DFT results

Q: What does r2SCAN give for In3Zr4SnTe4 [P-4m2]?
A: The B_0 is 87 GPa.

Q: What does r2SCAN+rVV10 give for Cd9O2S7 [P-4m2]?
A: The B_0 is 71 GPa.

Q: What does r2SCAN give for Hf7ZrO16 [I-4m2]?
A: The B_0 is 200 GPa.

Task: estimate the r2SCAN+rVV10 result for Mg3Al2SnTe8 [P-4].
Answer: B_0 31 GPa

Task: estimate the r2SCAN result for Y2(O2)3 [R-3c].
Answer: B_0 132 GPa

Q: What does r2SCAN give for Co3Ni5 [P2/m]?
A: The B_0 is 220 GPa.

Q: What does r2SCAN give for MnFeB2 [Pmc21]?
A: The B_0 is 192 GPa.

Q: What does r2SCAN give for NaCuSi3S7 [P3_1]?
A: The B_0 is 39 GPa.